As-substituted diamond (Fd-3m, As/(As+C) = 1.56%, As content 2.8×10²¹ cm⁻³) (neutral dopants in a periodic supercell, undoped r2SCAN lattice parameters, without SOC) was studied in HSE06 on r2SCAN geometries (remark: not checked against measurements), where its dopant-induced shift of the lowest CBM sublevel equals -0.416 eV, its lowest-sublevel spectral weight of the split conduction band minimum (CBM) equals 47 %, its doping-induced energy shift of the second level from the bottom of the split CB edge manifold equals -0.163 eV and its unfolded spectral weight of the second-lowest component of the split conduction band minimum equals 50 %.